Simulation summary

formula  symmetry  system  functional  remark  VBM depth below vacuum [eV]
rhombohedral GeBiInTe4  No. 160  ultrathin sheet, 2 layers  PBE  doubtful  4.8